{"compound": "HfN", "space_group": "Fm-3m", "system": "Ar migration by the interstitial mechanism, at rest Ar takes a site of N and pushes that atom out, under 1 bar of Ar, as if the solution stayed dilute and no compound formed", "method": "RPBE + harmonic transition-state theory on rescaled r²SCAN geometries and vibrations", "remark": "not checked against measurements; the small cell strains the interstitial, raising its energy; the small cell strains the saddle, raising its energy; one saddle of the network is mostly a move of host atoms, with an assumed prefactor", "log10 of the permeability in atoms/(m s) (100 °C)": -195.7, "log10 of the permeability in atoms/(m s) (400 °C)": -101.5, "log10 of the permeability in atoms/(m s) (800 °C)": -57.9}
{"compound": "hafnium silicate", "space_group": "I4_1/amd, #141", "system": "complex of H at an interstitial site and Si-site B, charge -1, spin 1/2, about C1 symmetry, nucleus: B with 3 O at 1.44 to 1.48 Å, part of the defect and with the most spin", "method": "r²SCAN on HSE06 geometries", "remark": "this charge is never the stable one; in a test radical the isotropic part was over 25% off the all-electron value", "isotropic ¹¹B hyperfine coupling a [MHz]": 246, "axial ¹¹B hyperfine coupling b (A∥ = a + 2b) [MHz]": 29.4}
{"compound": "amorphous indium gallium zinc oxide with an atomic ratio of In:Ga:Zn = 3:1:1", "system": "In atom (neighbours O at 2.14, 2.17, 2.23, 2.26 and 2.35 Å; H at 1.85 Å; nearest metal Zn at 3.11 Å; 1.85 Å from the defect) at interstitial H (charge -1; as H on metal; nearest metals In at 1.8 Å, In at 2.0 Å, Ga at 3.2 Å, Zn at 3.3 Å and Ga at 3.5 Å)", "method": "DFT (r2SCAN)", "remark": "such values missed their lab check, which had only other elements; a learned potential made the glass; usually not the lowest form at this charge", "quadrupole coupling C_Q of ¹¹⁵In [MHz]": 129, "field-gradient asymmetry η": 0.82}
{"compound": "(101) face of α-cristobalite (SiO2) bearing 4.9 single silanols (≡Si–OH) per square nanometre", "system": "reaction O-Si(SiCl3)Cl2* + NH3 → O-SiCl2(NH2)* + SiHCl3 (co-reactant's ligand exchange; following O-H* + Si2Cl6 → O-Si(SiCl3)Cl2* + HCl; the grafted Si is bonded to one O of the surface; SiCl3 = trichlorosilyl), in-plane supercell area of 1.63 nm²", "method": "HSE06-D3(BJ)//r²SCAN+rVV10 with a CCSD(T) cluster correction", "remark": "r2SCAN+rVV10 missed its lab check on barriers", "activation barrier (from the adsorbed state) [eV]": 1.15, "transition-state energy (relative to the separated reactants) [eV]": 0.58, "reverse barrier (from the adsorbed products) [eV]": 1.69}
{"compound": "beta-gallium(III) oxide", "system": "complex of a Ga monovacancy and Ga-site Zr, Ga sites with 4 O ligands, mean bond length 1.84 Å, and 4 O ligands, mean bond length 1.84 Å, net spin moment 1 μB when the charge is +1 and 2 μB when it is 0, metastable geometry at charge +1", "method": "hybrid DFT (HSE06)", "remark": "it has rearranged away from the named sites; one charge is never the lowest (negative U); may be a broken-symmetry spin state; its two charges lie on unlike sites; such energies were too low in their lab check", "vertical emission energy if radiative (electron capture at charge +1) [eV]": 2.39}
{"compound": "InAl3P4", "space_group": "P-43m", "system": "Ni on Al's site, an ordered alloy", "method": "hybrid DFT (HSE06)", "remark": "this method missed its lab check on levels", "emission width at 300 K (electron capture at charge 0) [eV]": 0.26}
{"compound": "platinum", "space_group": "Fm-3m, #225", "system": "[010]-oriented step edge on the (100) face, obtained from the unreconstructed stepped (301) surface with single-layer steps and 5.9 Å terraces", "method": "LDA on rescaled PBEsol geometries", "remark": "such dipoles came out smaller than the few measured ones", "step dipole moment per period (positive if it lowers the work function) [D]": 0.125}
{"compound": "bixbyite In2O3", "space_group": "Ia-3", "system": "N on O's site next to Zn on In's site, charge +2, spin 1, on the In site with 6 O at a mean 2.19 Å, about C1 symmetry, nucleus: In with 5 O at 2.09 to 2.19 Å, 3.4 Å from the atom with the most spin", "method": "DD-PBE0 on HSE06 geometries", "quadrupole coupling eQVzz/h of ¹¹⁵In [MHz]": 304, "net spin on the atom (in its Voronoi cell) [electrons]": 0.007}
{"compound": "bare m-ZrO2(-111) surface", "system": "ordered monolayer of the phosphonic acid C11H26NO3P (R-PO(OH)2 → RPO3H* + H*, R = 11-aminoundecyl, H* on a surface anion), molecular coverage 2.25 nm⁻², 1 per periodic cell", "method": "rev-vdW-DF2", "remark": "this kind of calculation missed its lab check; protons moved, so the layer isn't quite the equation's product", "monolayer thickness (from the uncoated surface's top atom to the molecules', not counting H) [Å]": 8.6}
{"compound": "MoF5 adsorbed on a silicon-terminated Mo3Si(110) slab precovered with 5.2 iodine atoms per nm²", "system": "in-plane cell area 1.35 nm²", "method": "rev-vdW-DF2", "net Bader charge on the adsorbate [e]": -2.24, "work function change on adsorption [eV]": 0.49, "highest harmonic wavenumber of the adsorbate [cm-1]": 601}
{"compound": "gas-phase protolysis Mo(CH2CHCH2)Cp(CO)2 + (CH3)3CNH2 → Mo((CH3)3CNH)Cp(CO)2 + CH3CHCH2", "method": "ωB97M-V//ωB97X-D3(BJ)", "remark": "this method missed its lab check on activation energies", "activation enthalpy at 298 K (from separated reactants, singlet path) [kJ/mol]": 131.1}
{"compound": "rutile-structured TiO2 with Ti-site co-substitution of 1 In and 1 Ta per 16-f.u. supercell", "system": "T = 0 K, single domain, strain fixed at the zero-stress geometry, most favorable configuration found, SG Cm, ideal rutile cell axes, a ≤ b", "method": "DFT (LDA)", "remark": "the same calculation in r2SCAN+rVV10 missed its lab check; the rutile cell can't hold a distortion that may lower it; functionals disagree on how polar it is; the cell is polar, so this may be a frozen ferroelectric's response; undoped rutile TiO2 comes out much too soft", "mean static permittivity": 492, "static permittivity along a": 228, "static permittivity along b": 228, "static permittivity along c": 1020}
{"compound": "tetragonal Hf0.5Zr0.5O2:Sr,Ta (P42/nmc, 6.25% Sr and 12.5% Ta relative to all cations)", "system": "zero pressure, one Hf13Zr13Ta4Sr2O64 SQS", "method": "DFT (r2SCAN)", "remark": "the same calculation in r2SCAN+rVV10 missed its lab check; the tetragonal cell is distorted, and is tetragonal only on average", "energy relative to the polar Pca21 phase [meV per formula unit]": 7.2}
{"compound": "O vacancy with added 2 H near the interface of SiO2 on the polar faces of 4H-SiC", "system": "2.6 Å into a-SiO2 from interface 1, SiO2/4H-SiC(0001) (Si face)", "method": "DFT (r2SCAN)", "remark": "one site in one model; this method missed its lab check", "Si-H bond length (charge state 0) [Å]": 1.449, "harmonic Si-H stretch wavenumber (charge state 0) [cm-1]": 2431, "anharmonic Si-H stretch wavenumber (charge state 0) [cm-1]": 2377, "harmonic Si-D stretch wavenumber (charge state 0) [cm-1]": 1749, "anharmonic Si-D stretch wavenumber (charge state 0) [cm-1]": 1721}
{"compound": "amorphous In-Ga-Zn oxide (In:Ga:Zn = 1:4:1)", "system": "O atom (bonded to 3 Ga; 3.78 Å from the defect) at an O vacancy holding two H (charge 0; as two H on metals; the missing O was bonded to 3 Ga and 1 Zn; nearest metals Ga at 1.7 Å, Ga at 2.0 Å, Ga at 2.4 Å, Zn at 2.7 Å and Ga at 3.5 Å)", "method": "DFT (r2SCAN)", "remark": "such values missed their lab check; a learned potential made the glass", "quadrupole coupling C_Q of ¹⁷O [MHz]": 6.02, "field-gradient asymmetry η": 0.51}
{"compound": "gas-phase dissociative ionization e⁻ + PMe2(SMe) → PMe2 + SMe⁺ (rearranged) + 2 e⁻", "method": "PBE0-D3(BJ)//ωB97X-D3(BJ)", "remark": "not checked against measurements", "thermochemical threshold energy at 0 K [eV]": 10.81}